We ran GGA-PBEsol on a neutral vacancy on the titanium sublattice in NTi<sub>6</sub> (space group P-31m) (N-rich limit, 28-atom supercell) and found that its E<sub>form</sub> is 2.4 eV. We ran HSE on a neutral vacancy on the bismuth sublattice (next to 3 Bi and 3 Se) in BiSeSn (space group P3m1) (24-atom cell, μ<sub>i</sub> = μ<sub>i</sub>(pure element)) (remark: doubtful: it includes the strain energy of another functional's geometry) and found that its E<sub>form</sub> is 1.3 eV. When a neutral lead-on-tellurium antisite defect (site 2 of 3) in Pb<sub>7</sub>STe<sub>6</sub> (space group P-1) (28-atom cell, μ<sub>i</sub> = μ<sub>i</sub>(pure element)) is calculated with r2SCAN+rVV10, the E<sub>form</sub> is 2.4 eV. When neutral interstitial hydrogen in C<sub>2</sub>GeSi<sub>4</sub> (space group Cm) (42-atom cell, μ<sub>i</sub> = μ<sub>i</sub>(pure element)) is calculated with r²SCAN, the E<sub>form</sub> is 0.5 eV. When a neutral Nb-on-Al antisite in YNb2Al4 (space group I4/mmm) (28-atom cell, from the pure elements) is calculated with HSE (remark: doubtful: it includes the strain energy of another functional's geometry), the E<sub>form</sub> is 1.7 eV. When a neutral vacancy on the molybdenum sublattice (site 2 of 2) in Mo<sub>3</sub>Ta<sub>4</sub>W (space group Pmmm) (32-atom cell, μ<sub>i</sub> = μ<sub>i</sub>(pure element)) is calculated with GGA-PBEsol, the E<sub>form</sub> is 3.5 eV. We ran r²SCAN on a neutral Zr interstitial in ScHfZr6 (space group P-6m2) (24-atom cell, from the pure elements) and found that its E<sub>form</sub> is 2.9 eV. When a neutral vacancy on the lanthanum sublattice in AgLa<sub>3</sub>Pd<sub>2</sub> (space group R-3c) (24-atom cell, μ<sub>i</sub> = μ<sub>i</sub>(pure element)) is calculated with HSE (remark: doubtful: it includes the strain energy of another functional's geometry), the E<sub>form</sub> is 2.3 eV. We ran vdW-DF2 on neutral interstitial carbon in AlGa<sub>5</sub>Sn (space group P4/mmm) (28-atom cell, μ<sub>i</sub> = μ<sub>i</sub>(pure element)) (remark: doubtful: it includes the strain energy of another functional's geometry) and found that its E<sub>form</sub> is 4.5 eV. We ran GGA-PBEsol on a neutral Zr-on-Sn antisite in a sheet of ZrSn2Se6 (36-atom cell, from the pure elements) and found that its E<sub>form</sub> is -3.2 eV. When a neutral vacancy on the nitrogen sublattice in Li<sub>14</sub>N<sub>6</sub>O<sub>3</sub>P<sub>2</sub> (space group P-3) (25-atom cell, μ<sub>i</sub> = μ<sub>i</sub>(pure element)) is calculated with MACE-MPA-0 (machine-learned potential), the E<sub>form</sub> is 3.3 eV. We ran r²SCAN on a neutral vacancy on the titanium sublattice (5-fold site) in Ca<sub>4</sub>O<sub>11</sub>Ti<sub>4</sub> (space group Pm) (38-atom cell, μ<sub>i</sub> = μ<sub>i</sub>(pure element)) (remark: doubtful: it includes the strain energy of another functional's geometry) and found that its E<sub>form</sub> is 3.8 eV. When a neutral In vacancy (site 2 of 2) in NiIn2Te4 (space group I-4) (35-atom cell, from the pure elements) is calculated with GGA-PBEsol, the E<sub>form</sub> is 1.5 eV. When neutral interstitial hydrogen in B<sub>3</sub>Ca<sub>4</sub>LiN<sub>6</sub> (space group Im-3m) (28-atom cell, μ<sub>i</sub> = μ<sub>i</sub>(pure element)) is calculated with WC (remark: doubtful: it includes the strain energy of another functional's geometry), the E<sub>form</sub> is 1.5 eV. We ran GGA-PBEsol on a neutral vacancy on the iridium sublattice in CuIr<sub>2</sub>Ta (space group I4/mmm) (32-atom cell, μ<sub>i</sub> = μ<sub>i</sub>(pure element)) and found that its E<sub>form</sub> is 2.7 eV. We ran SevenNet-0 (machine-learned potential) on a neutral plutonium-on-rhodium antisite defect in PuRh<sub>3</sub> (space group Pm-3m) (Pu-rich limit, 32-atom supercell) and found that its E<sub>form</sub> is 0.2 eV. We ran LDA on a neutral tin-on-magnesium antisite defect (next to 1 Ga, 10 Mg and 1 Sn) in GaMg<sub>14</sub>Sn (space group P-6m2) (32-atom cell, μ<sub>i</sub> = μ<sub>i</sub>(pure element)) (remark: doubtful: it includes the strain energy of another functional's geometry) and found that its E<sub>form</sub> is -0.4 eV. When a neutral Ni vacancy in SrCa2LaNi (space group P4/mmm) (30-atom cell, from the pure elements) is calculated with rev-vdW-DF2 (remark: doubtful: it includes the strain energy of another functional's geometry), the E<sub>form</sub> is 0.8 eV. When a neutral tin-on-nickel antisite defect (next to 4 Cu, 4 Ni and 4 Sn) in Cu<sub>3</sub>Ni<sub>3</sub>Sn<sub>2</sub> (space group Pmmm) (32-atom cell, μ<sub>i</sub> = μ<sub>i</sub>(pure element)) is calculated with r²SCAN, the E<sub>form</sub> is 1.5 eV. When a neutral Ti vacancy (site 2 of 5) in Ti7WCu8 (space group Amm2) (32-atom cell, from the pure elements) is calculated with HSE (remark: doubtful: it includes the strain energy of another functional's geometry), the E<sub>form</sub> is 3.3 eV. When a neutral vacancy on the nickel sublattice in Al<sub>3</sub>NiRh<sub>2</sub> (space group P4/mmm) (24-atom cell, μ<sub>i</sub> = μ<sub>i</sub>(pure element)) is calculated with PET-OMat-S (machine-learned potential), the E<sub>form</sub> is 1.2 eV. When a neutral vacancy on the antimony sublattice (next to 4 Ga) in Al<sub>3</sub>Ga<sub>2</sub>Sb<sub>5</sub> (space group I-4m2) (30-atom cell, μ<sub>i</sub> = μ<sub>i</sub>(pure element)) is calculated with GGA-PBEsol, the E<sub>form</sub> is 2.8 eV. When a neutral Rb vacancy (16-fold site) in Rb4Au2O (space group C2/m) (35-atom cell, from the pure elements) is calculated with optB88-vdW (remark: doubtful: it includes the strain energy of another functional's geometry), the E<sub>form</sub> is 2.7 eV. We ran r²SCAN on a neutral vacancy on the arsenic sublattice (site 2 of 2) in As<sub>2</sub>HfMnO<sub>8</sub> (space group I-4m2) (36-atom cell, μ<sub>i</sub> = μ<sub>i</sub>(pure element)) (remark: not the ground state; doubtful) and found that its E<sub>form</sub> is 8.1 eV.